Simulation summary

Compound, Symmetry, System, Theory, Result
wurtzite GaN, -, carriers: electrons, "a model fitted to full electron-phonon transport (PBEsol, on bands fitted to HSE06's)", "n-type PF_max (averaged over directions, model fitted to full electron-phonon matrix elements) 22 μW/(cm K²)"
SnTe2, "P-3m1, No. 164", -, r2SCAN, formation energy per atom -0.1 eV/atom
BiTiRuO6, "P312, No. 149", -, r2SCAN, magnetization M 0.0 μB/atom
Ni2BiTe, "P-6m2, No. 187", -, r²SCAN+rVV10, formation energy per atom -0.1 eV/atom
BaBi2O(BO3)2, "P6_3/m, No. 176", -, G0W0 from r²SCAN (with r²SCAN's spin-orbit coupling added), "computed direct bandgap Eg,dir (G0W0 with SOC) 3.87 eV; computed energy difference between the lowest direct and fundamental quasiparticle gaps (G₀W₀ including spin–orbit coupling) 0.05 eV"
Hf2NbMn8Al, P3m1, "u: 5.8, j: 1.1, double counting: fixed, bands: r2scan, kelvin: 600, wavelength: 5000", "r²SCAN+DMFT at 600 K with U = 5.8 eV, J = 1.1 eV and a fixed double counting, paramagnetic, from the conductivity under 0.5 eV", "ħω_p (DMFT, σ(ω) integrated from 0 to 0.5 eV) 3.90 eV"
CuAl2AsSe2, I-4m2, -, r2SCAN, formation energy per atom -0.7 eV/atom
laitakarite (Bi4Se3), -, -, "r²SCAN+rVV10, with independent particles", k_film(248 nm) 2.49; thin-film refractive index (n) at λ = 248 nm 0.85
ZrZnGa2, "P4/mmm, No. 123", -, isotropic Eliashberg theory in r²SCAN, Tc from the isotropic Eliashberg equations using r2SCAN with any SOC correction applied 0.0 K
V6PdGa, "Pm-3, No. 200", -, r2SCAN, modulus of elasticity in shear 84 GPa; Young's modulus 215 GPa
CsSmO2, "P6_3/mmc, No. 194", -, r2SCAN, K0 81 GPa
Ca2LaGa4, "Immm, No. 71", -, r2SCAN, magnetization M 0.0 μB/atom
Pt8Au, "P-3m1, No. 164", -, r²SCAN+rVV10, K0 264 GPa
AuSb4Te7, P-3m1, -, HSE06+D3, V/N 29 Å^3/atom
Ta4GaSi, "I422, No. 97", (110) slab, r2SCAN, surface energy σ 3.1 J/m^2
BaTl2, "P6_3/mmc, No. 194", (0001) slab, r²SCAN+rVV10, surface energy σ 0.7 J/m^2
cubic BaZrO3, "Pm-3m, No. 221", -, "an independent-particle absorption spectrum (r²SCAN, shifted to HSE06's gap)", computed blueshift of the optical absorption onset from the electronic band gap 0.31 eV; birefringence at 589 nm 0.000; 589 nm refractive index 2.08
Pr3Nd2Te6, "C2/m, No. 12", -, rev-vdW-DF2, formation energy per atom -1.5 eV/atom
KLiTiF6, "P2_1/c, No. 14", -, r2SCAN, calculated density 2.77 g/cm3; decomposition energy ΔEd (compound minus competing phases) 3 meV atom⁻¹; cohesive energy per atom 4.89 eV/atom
CuGaTeSe, I212121, temperature: 300, r2SCAN, "lattice contribution to the thermal conductivity at 300 K, maximized over direction (Boltzmann equation, r2SCAN functional) 7.00 W m⁻¹ K⁻¹; isotopically pure average lattice thermal conductivity at 300 K (r2SCAN, BTE) 6.69 W m⁻¹ K⁻¹; four-phonon scattering fraction for heat-carrying modes at 300 K from the Boltzmann transport equation with r2SCAN 12.4 %; phonon MFP at 50% of cumulative κL at 300 K from the Boltzmann transport equation with r2SCAN 143.2 nm; lattice contribution to the thermal conductivity along a at 300 K (Boltzmann transport, r2SCAN functional) 6.40 W m⁻¹ K⁻¹; lattice contribution to the thermal conductivity along b at 300 K (Boltzmann transport, r2SCAN meta-GGA) 6.46 W m⁻¹ K⁻¹"
Ag2TiTe3, C2/m, -, r2SCAN, V/N 27 Å^3/atom
Tl3ScSe3, P21/m, -, "HSE06, on the structure from r²SCAN+rVV10, of the electrons alone, at long wavelengths", optical birefringence from the HSE06 hybrid functional 0.112; n (HSE06) 2.969
ZrTi2N4, "Cmcm, No. 63", -, HSE06, calculated density 5.63 g/cm3; decomposition energy ΔEd (compound minus competing phases) 17 meV atom⁻¹
sinhalite (MgAlO(BO3)), -, -, Boltzmann equation in the hybrid HSE06, "relative coherence contribution to the lattice thermal conductivity at 300 K (BTE, HSE06) 6.40 %; κL anisotropy (max/min) at 300 K from the HSE06 phonon BTE 1.75; κL along the lowest-κ direction at 300 K (HSE06, BTE) 8.27 W m⁻¹ K⁻¹; phonon ⟨Γ/ω⟩ at 300 K (HSE06, BTE) 1.55 %; orientationally averaged κph at T = 300 K from the BTE with HSE06 force constants 10.71 W m⁻¹ K⁻¹; κl,avg (HSE06, T = 300 K, grain size 20 nm) 5.31 W m⁻¹ K⁻¹"